Simulation summary

We ran RPBE//r2SCAN+rVV10 on the removal of one surface atom as GaF3(g) on initially bare amorphous InGaZnO4, after replacing 1.7 O per nm² by 2 F each (1.16 nm² cell) (remark: not checked against measurements; an upper bound; one patch of a glass that a learned potential made) and found that its removal energy at the easiest site found, with any ligands taken from the surface is 2.84 eV.